First-principles data

Ge₂Te₃ (No. 162)
functional: the RPA on formation and cohesion (on r2SCAN's orbitals)
formation energy in the random phase approximation: -0.02 eV atom⁻¹
RPA atomization energy per atom: 2.90 eV atom⁻¹

Ag₂FeO₈RbV₂ (No. 147)
functional: r2SCAN+U
crystal density: 5.07 g/cc
energy relative to the most stable decomposition products: -12 meV/atom

CuMgInTe3 (I-42d), (112) surface
functional: r2SCAN+rVV10
remark: may be polar
surface energy γ: 0.55 J/m2

Al₅Mn (No. 189)
functional: r2SCAN meta-GGA
atomic volume: 14.9 Å^3/atom

Ag2I3Cl (P-1)
functional: r2SCAN+rVV10
K0: 22 GPa

FeGa₂Hf₆ (No. 189), (112̄1) surface plane
functional: r2SCAN meta-GGA
surface energy γ: 1.93 J/m2

K₂O₅Ti₂ (No. 12)
functional: r2SCAN meta-GGA
ΔHf: -2.91 eV atom⁻¹

calcite-type ScBO3 (R-3c)
functional: DD-r2SCANH
calculated E_gap: 7.77 eV

Mg₂S₃Zn (No. 9)
functional: r2SCAN+rVV10
atomic volume: 21.4 Å^3/atom

Ba₂CaO₆W (No. 87)
functional: derived from the RPA on formation and cohesion (on r2SCAN's orbitals)
RPA formation energy per O atom: -5.07 eV

Cu2GeO3 (Cc)
functional: r2SCAN meta-GGA
magnetic moment per atom: 0.00 Bohr magnetons per atom

Ni₂O₅S (No. 12)
functional: r2SCAN+U
atomic volume: 12.1 Å^3/atom

AgAlO2 (P63/mmc)
functional: r2SCAN+rVV10
ΔHf: -2.22 eV atom⁻¹

Li₂Mo₃S₄ (No. 1)
functional: r2SCAN meta-GGA
atomic volume: 16.5 Å^3/atom

Sc3Cu2Ga (P-3m1), (12-34) surface
functional: r2SCAN meta-GGA
electron work function: 3.49 eV

Cl₂I₂Pb (No. 15)
functional: r2SCAN+rVV10
remark: the crystal is unstable
decomposition energy for loss of solid I: -0.81 eV per I atom